First-principles data

Compound, Symmetry, Method, Remark, Result, lab value
Cu2 Dy1 Lu1 O4, "P3̄m1, no. 164", HSE06, 4f levels left out, calculated Eg 3.93 eV, -
La1 Ni1 O3, "P2₁/m, no. 11", r²SCAN, -, density 6.93 g/cc; E_hull (compound itself excluded from the hull) 200 meV per atom; energy of cohesion 5.71 eV per atom, "La1 Ni1 O3 (rhombohedral, R-3c): density = 7.219 g/cm³"
Cu16Al16GeTe16S15, P1, B3LYP, -, formation enthalpy -0.76 eV per atom, -
Ga2 O7 Si2, "P2₁/c, no. 14", r²SCAN, -, density 4.37 g/cc; energy of cohesion 5.72 eV per atom, -